Q: What does HSE give for Mn substitution at W paired with a neighbouring H adatom, free-standing 2D 2H-WS2 (remark: not checked against measurements)?
A: The pair binding energy (neutral defects, > 0 is attractive) is 1.83 eV.

Q: What does r²SCAN+rVV10 give for the Ta_W-V_Se defect pair in a free-standing 2H-WSe2 monolayer (remark: not checked against measurements)?
A: The pair binding energy (neutral defects, > 0 is attractive) is 0.07 eV.